gas-phase dissociation SeH(NEt2)⁻ (in loosely held pieces) → Se(NEt2) + H⁻
functional: ωB97M-V//ωB97X-D3(BJ)
remark: not checked against measurements
dissociation energy D_0: 2.46 eV

H transfer from adsorbed H2O2 to adsorbed acac, giving Hacac* + OOH*, on Pt(111), Hacac: acetylacetone (enol), acac: acetylacetonate
functional: RPBE//rev-vdW-DF2
remark: a lower minimum lies just before the saddle; the top lies below the separated reactants or products
reaction barrier referenced to the separately adsorbed reactants: 0.09 eV